First-principles data

At the HSE06-D3(BJ)//r2SCAN+rVV10 level, the reaction MoCl5 → MoCl4* + Cl* at a full inhibitor layer of butylsilane (bound by SiH3(nBu) + H* → SiC4H11* + H2; 2.7 per nm²), less one molecule per cell, on amorphous Al2O3 surface with an OH density of 7.2 nm⁻² (1.11 nm² periodic slab model) (remark: not checked against measurements; from a constrained structure, not a true saddle; one patch of a glass that a learned potential made; the constraint may raise the top; the slab has a lower form) shows a TS energy relative to separated reactants of -1.02 eV, an activation energy from the adsorbed state of 0.42 eV and a ΔE‡ shift of the TS level by the inhibitor (inhibited − uninhibited, best site on each) of 0.94 eV. At the r2SCAN+rVV10 level, a 0°-aligned MoSe2 bilayer undergoing interlayer slip from AbA-BcB to AbA-CaC stacking (at 4 GPa vertical pressure, sites listed from the bottom up, capitals for anions) (remark: not checked against measurements) shows a monolayer C11^2D of 121.0 N/m and a monolayer C12^2D of 28.0 N/m. At the transition-state theory on RPBE//r2SCAN+rVV10 level, the reaction SiH4(g) + H* → SiH3* + H2(g) (exchange with a surface group; the molecule's Si atom gives one of its own H atoms to the leaving group, and takes the surface's) at a surface Si atom on hydrogen-covered silicon (001)-2×1 surface with a single subsurface germanium atom immediately under the reacting site (2.36 nm² simulation cell) (remark: not checked against measurements; a lower path may exist) shows a base-10 logarithm of the per-site rate (s⁻¹, per free site) of barrier crossing from the gas at 1 Torr and 400 °C of -12.4, a base-10 logarithm of the per-site rate (s⁻¹, per free site) of barrier crossing from the gas at 1 Torr and 600 °C of -8.2, a base-10 logarithm of the per-site rate (s⁻¹, per free site) of barrier crossing from the gas at 1 Torr and 800 °C of -5.5 and a base-10 logarithm of the per-site rate (s⁻¹, per free site) of barrier crossing from the gas at 1 Torr and 1000 °C of -3.6. According to optB88-vdW//rev-vdW-DF2, OH adsorbed on Al/Ir-terminated IrAl(110) (periodic surface cell of 1.02 square nanometres) (remark: not checked against measurements) has an average formation energy per adsorbate with respect to H2O and H2 gases, 1.0 adsorbates/nm² of -0.66 eV and an average formation energy per adsorbate with respect to H2O and H2 gases, 3.9 adsorbates/nm² of -0.73 eV.